We ran r2SCAN on DyCuGe₃ (No. 65) and found that its volume is 18.6 Å³/atom.
When Hf₂B₂Bi (No. 187) is calculated with r2SCAN, the volume is 15.2 Å³/atom.